DFT results

Sb2Se2Te (R-3m), ε_biax = +3% in the (0001) plane, all other strains zero | PBE0@PBE | computed energy gap 1.02 eV